| Crystal | Space group | Case | Theory | Electron inelastic mean free path at 5 eV (G0W0 on top of PBEsol) [nm] |
|---|---|---|---|---|
| AgAu6Cu6 | I4/mmm, no. 139 | start: PBEsol | G0W0@PBEsol | 3.4 |